DFT results

A full inhibitor layer of methanesulfonic acid (bound by MeSO3H + OH* → CH3SO3* + H2O) on amorphous HfO2 with 6.7 OH/nm² (1.19 nm² supercell, coverage of 4.2 molecules/nm²) was studied in r2SCAN+rVV10 (remark: one patch of a glass that a learned potential made), where its maximum gap diameter in the layer after loss of its most weakly bound molecule equals 3.2 Å, its vdW surface coverage fraction equals 0.82, its maximum opening diameter equals 2.7 Å and its mean height of the topmost atoms of the molecules above the surface equals 2.7 Å.

A full inhibitor layer of dichlorodimethylsilane (bound by SiMe2Cl2 + H* → SiC2H6Cl* + HCl) on a-Si3N4 slab terminated by NH2 (4.3 nm⁻²) and NH (4.3 nm⁻²) (1.16 nm² supercell, coverage of 2.6 molecules/nm²) was studied in r2SCAN+rVV10 (remark: one patch of a glass that a learned potential made; the slab has a lower form), where its maximum gap diameter in the layer after loss of its most weakly bound molecule equals 4.8 Å, its vdW surface coverage fraction equals 0.76, its maximum opening diameter equals 4.3 Å and its mean height of the topmost atoms of the molecules above the surface equals 3.3 Å.

A full inhibitor layer of 1,2-ethanedithiol (bound by ethanedithiol → C2H5S2* + ½ H2) on bare TiN(100) surface (1.78 nm² supercell, coverage of 3.4 molecules/nm²) was studied in r2SCAN+rVV10, where its maximum gap diameter in the layer after loss of its most weakly bound molecule equals 4.2 Å, its vdW surface coverage fraction equals 0.92, its maximum opening diameter equals 1.5 Å and its mean height of the topmost atoms of the molecules above the surface equals 4.5 Å.

A full inhibitor layer of (dimethylamino)trimethylsilane (bound by SiMe3(NMe2) → SiC5H14N* + ½ H2) on pristine Co(0001) (1.47 nm² supercell, coverage of 2.0 molecules/nm²) was studied in r2SCAN+rVV10, where its maximum gap diameter in the layer after loss of its most weakly bound molecule equals 6.4 Å, its vdW surface coverage fraction equals 0.81, its maximum opening diameter equals 2.8 Å and its mean height of the topmost atoms of the molecules above the surface equals 5.9 Å.

Within r2SCAN+rVV10, a full inhibitor layer of aniline (bound by aniline → C6H6N* + ½ H2) on pristine Cu(100) (1.01 nm² supercell, coverage of 3.9 molecules/nm²) is found to have a maximum gap diameter in the layer after loss of its most weakly bound molecule of 2.9 Å, a vdW surface coverage fraction of 0.94, a maximum opening diameter of 1.2 Å and a mean height of the topmost atoms of the molecules above the surface of 5.8 Å.

Within r2SCAN+rVV10, a full inhibitor layer of iodoethane (bound by EtI + H* → C2H5* + HI) on amorphous Al2O3 with 7.2 OH per nm² (1.11 nm² cell, 4.5 molecules per nm²) (remark: one patch of a glass that a learned potential made; the full layer is unfavourable at 200 °C and 100 Pa; the slab has a lower form) is found to have a maximum gap diameter in the layer after loss of its most weakly bound molecule of 3.3 Å, a vdW surface coverage fraction of 0.74, a maximum opening diameter of 2.6 Å and a mean height of the topmost atoms of the molecules above the surface of 2.5 Å.

A full inhibitor layer of acetic acid (bound by AcOH → C2H3O* + O* + ½ H2) on bare Mo(110) (1.54 nm² cell, 3.9 molecules per nm²) was studied in r2SCAN+rVV10 (remark: the first product reacted further), where its maximum gap diameter in the layer after loss of its most weakly bound molecule equals 2.7 Å, its vdW surface coverage fraction equals 0.85, its maximum opening diameter equals 1.7 Å and its mean height of the topmost atoms of the molecules above the surface equals 3.7 Å.

A full inhibitor layer of thiophene (bound by thiophene → C4H4S*) on pristine Ru(0001) (1.57 nm² supercell, coverage of 2.5 molecules/nm²) was studied in r2SCAN+rVV10 (remark: a denser layer of further products may form), where its maximum gap diameter in the layer after loss of its most weakly bound molecule equals 3.6 Å, its vdW surface coverage fraction equals 0.80, its maximum opening diameter equals 3.0 Å and its mean height of the topmost atoms of the molecules above the surface equals 2.9 Å.

A full inhibitor layer of (dimethylamino)dimethyl(octyl)silane (bound by SiMe2(nOct)(NMe2) + H* → SiC10H23* + C2H7N) on amorphous SiO2 with 4.1 OH/nm² (1.45 nm² supercell, coverage of 2.8 molecules/nm²) was studied in r2SCAN+rVV10 (remark: one patch of a glass that a learned potential made; the slab has a lower form), where its maximum gap diameter in the layer after loss of its most weakly bound molecule equals 3.1 Å, its vdW surface coverage fraction equals 0.99, its maximum opening diameter equals 0.6 Å and its mean height of the topmost atoms of the molecules above the surface equals 10.0 Å.

A full inhibitor layer of bis(dimethylamino)dimethylsilane (bound by SiMe2(NMe2)2 + H* → SiC4H12N* + C2H7N) on hydroxylated ZrO2(-111) in the monoclinic phase, with 4.5 bridging OH/nm² (1.33 nm² supercell, coverage of 2.3 molecules/nm²) was studied in r2SCAN+rVV10, where its maximum gap diameter in the layer after loss of its most weakly bound molecule equals 6.4 Å, its vdW surface coverage fraction equals 0.89, its maximum opening diameter equals 1.6 Å and its mean height of the topmost atoms of the molecules above the surface equals 4.0 Å.

A full inhibitor layer of acetic acid (bound by AcOH + H* → C2H3O2* + H2) on Si(100)-(2×1), with one H on each dimer atom (1.18 nm² cell, 6.8 molecules per nm²) was studied in r2SCAN+rVV10 (remark: this layer may not form), where its maximum gap diameter in the layer after loss of its most weakly bound molecule equals 2.6 Å, its vdW surface coverage fraction equals 0.98, its maximum opening diameter equals 0.3 Å and its mean height of the topmost atoms of the molecules above the surface equals 4.3 Å.